Calculated properties

compound  space group  experiment  theory  result
Ca₂YMoO₆  No. 14  -  r2SCAN+U shifted to the HSE06 gap  refractive index at 589 nm (at 56° from a) 2.17; refractive index at 589 nm (along b) 2.05; refractive index at 589 nm (at 21° from c) 2.16
C₁₃H₁₀N₂O₃  No. 2  -  r2SCAN+rVV10 shifted to the HSE06 gap  refractive index at 589 nm (at 45° from b) 1.63; refractive index at 589 nm (at 47° from a) 1.96; refractive index at 589 nm (at 44° from c) 2.32
Li₂NbO₂N  No. 15  -  r2SCAN shifted to the HSE06 gap  refractive index at 589 nm (at 33° from c) 2.32; refractive index at 589 nm (along b) 2.55; refractive index at 589 nm (at 55° from a) 3.43
KNaS₃  No. 36  -  r2SCAN+rVV10 shifted to the HSE06 gap  refractive index at 589 nm (along a) 2.41; refractive index at 589 nm (along b) 1.83; refractive index at 589 nm (along c) 2.13
Na₂BiInBr₆  No. 146  -  r2SCAN shifted to the HSE06 gap with spin–orbit coupling  refractive index at 589 nm (across c) 2.56; refractive index at 589 nm (along c) 2.59
TaPCl₁₀  No. 2  -  r2SCAN+rVV10 shifted to the HSE06 gap  refractive index at 589 nm (at 20° from b) 1.96; refractive index at 589 nm (at 40° from a) 1.97; refractive index at 589 nm (at 20° from c) 1.98
(NH₃OH)C₃H₂O₂N₉  No. 1  -  r2SCAN+rVV10 shifted to the HSE06 gap  refractive index at 589 nm (at 41° from a) 1.52; refractive index at 589 nm (at 52° from a) 2.07; refractive index at 589 nm (at 45° from b) 2.66
monoclinic TmO(OH)  -  -  r2SCAN shifted to the HSE06 gap  refractive index at 589 nm (perpendicular to the ab plane) 1.81; refractive index at 589 nm (along b) 1.86; refractive index at 589 nm (along a) 1.86
AuC3NH5Cl  P21/m  -  r2SCAN+rVV10 shifted to the HSE06 gap  refractive index at 589 nm (at 33° from a) 1.73; refractive index at 589 nm (along b) 1.81; refractive index at 589 nm (at 27° from c) 2.13
KZnCrCl₆  No. 163  -  r2SCAN+U+rVV10 shifted to the HSE06 gap  refractive index at 589 nm (across c) 1.82; refractive index at 589 nm (along c) 1.78
Ho2CF2  P-3m1  -  r2SCAN shifted to the HSE06 gap  refractive index at 589 nm (across c) 3.35; refractive index at 589 nm (along c) 2.50
Ca₃Ta₂O₈  No. 15  -  r2SCAN shifted to the HSE06 gap  refractive index at 589 nm (at 15° from c) 1.88; refractive index at 589 nm (along b) 1.94; refractive index at 589 nm (at 38° from a) 1.94
CeSe₂Cl₂  No. 12  -  r2SCAN+rVV10 shifted to the HSE06 gap  refractive index at 589 nm (at 56° from a) 2.40; refractive index at 589 nm (along b) 2.91; refractive index at 589 nm (at 33° from c) 2.60
PdSO3  C2/m  -  r2SCAN+rVV10 shifted to the HSE06 gap  refractive index at 589 nm (at 53° from a) 2.05; refractive index at 589 nm (at 27° from c) 2.30; refractive index at 589 nm (along b) 2.43
BaAg2HfSe4  I222  -  r2SCAN+rVV10 shifted to the HSE06 gap  refractive index at 589 nm (along a) 2.88; refractive index at 589 nm (along b) 3.00; refractive index at 589 nm (along c) 2.90
BiSbF₈  No. 11  -  r2SCAN+rVV10 shifted to the HSE06 gap  refractive index at 589 nm (at 9° from c) 1.60; refractive index at 589 nm (nearly perpendicular to the bc plane) 1.61; refractive index at 589 nm (along b) 1.64
Ga₂Se₂S  No. 44  -  r2SCAN+rVV10 shifted to the HSE06 gap  refractive index at 589 nm (along a) 2.69; refractive index at 589 nm (along b) 2.70; refractive index at 589 nm (along c) 2.70
Na2NiFeF7  Imma  -  r2SCAN+U shifted to the HSE06 gap  refractive index at 589 nm (along a) 1.50; refractive index at 589 nm (along b) 1.50; refractive index at 589 nm (along c) 1.48
BaLaMnN₄  No. 11  -  r2SCAN shifted to the HSE06 gap  refractive index at 589 nm (at 36° from c) 2.93; refractive index at 589 nm (along b) 2.99; refractive index at 589 nm (at 19° from a) 3.04
Eu₆Mg₇H₂₆  No. 12  -  r2SCAN shifted to the HSE06 gap  refractive index at 589 nm (at 10° from c) 2.48; refractive index at 589 nm (along b) 2.52; refractive index at 589 nm (at 28° from a) 2.54
Tl₃Pb₂SbS₆  No. 12  -  r2SCAN+rVV10 shifted to the HSE06 gap  refractive index at 589 nm (at 38° from c) 2.80; refractive index at 589 nm (along b) 3.19; refractive index at 589 nm (at 20° from a) 3.23
CeTbAgS₄  No. 74  -  r2SCAN+rVV10 shifted to the HSE06 gap  refractive index at 589 nm (along a) 3.09; refractive index at 589 nm (along b) 3.14; refractive index at 589 nm (along c) 3.18
strontium manganese trioxide (SrMnO₃)  No. 12  -  r2SCAN+U shifted to the HSE06 gap  refractive index at 589 nm (nearly perpendicular to the bc plane) 2.12; refractive index at 589 nm (at 5° from b) 2.13; refractive index at 589 nm (along c) 2.44
Na₃Tm₂BiTe₆  No. 12  -  r2SCAN+rVV10 shifted to the HSE06 gap  refractive index at 589 nm (perpendicular to the ab plane) 3.02; refractive index at 589 nm (along b) 3.36; refractive index at 589 nm (along a) 3.37
Cs₂Co(SO₄)₂·6H₂O  No. 14  refractive index = 1.5132 (at 589 nm, greatest principal value, 298 K)  r2SCAN+U shifted to the HSE06 gap  refractive index at 589 nm (at 34° from a) 1.53; refractive index at 589 nm (along b) 1.54; refractive index at 589 nm (at 17° from c) 1.54
Rb₃Ac(AsO₄)₂  No. 164  -  r2SCAN shifted to the HSE06 gap  refractive index at 589 nm (across c) 1.67; refractive index at 589 nm (along c) 1.69
diindium triselenide (In₂Se₃)  No. 12  -  r2SCAN+rVV10 shifted to the HSE06 gap  refractive index at 589 nm (at 11° from a) 2.91; refractive index at 589 nm (along b) 3.34; refractive index at 589 nm (at 15° from c) 3.60
RbAg(SO₄)₂  No. 2  -  r2SCAN shifted to the HSE06 gap  refractive index at 589 nm (at 45° from b) 1.62; refractive index at 589 nm (at 31° from a) 2.93; refractive index at 589 nm (at 30° from c) 3.32
LiPN₂  No. 96  -  r2SCAN shifted to the HSE06 gap  refractive index at 589 nm (across c) 1.99; refractive index at 589 nm (along c) 1.98
Mg2MnAsO6  P1  -  r2SCAN+U shifted to the HSE06 gap  refractive index at 589 nm (at 59° from b) 1.92; refractive index at 589 nm (at 8° from c) 2.12; refractive index at 589 nm (at 22° from a) 2.13
Li₂BaThBr₈  No. 10  -  r2SCAN+rVV10 shifted to the HSE06 gap  refractive index at 589 nm (at 45° from a) 1.83; refractive index at 589 nm (along b) 1.85; refractive index at 589 nm (at 39° from c) 1.89
RaLa₂PdO₅  No. 127  -  r2SCAN shifted to the HSE06 gap  refractive index at 589 nm (across c) 2.20; refractive index at 589 nm (along c) 2.26